Zr4Ag4Al3Ga (Imm2) was studied in r²SCAN, where its average bond length from Ga to its 3 closest atoms equals 2.610 Å. AlAsGaIn2N3 (Cm, monoclinic) was studied in r²SCAN, where its average bond length from Ga to its 3 closest atoms equals 1.999 Å and its average bond length from Al to its 3 closest atoms equals 1.951 Å.